Simulation summary

formula & symmetry & method & calculated least direct gap [eV] \\
\hline
EuAl2Sb2O7 & R32 & DFT-r2SCAN & 0.13 \\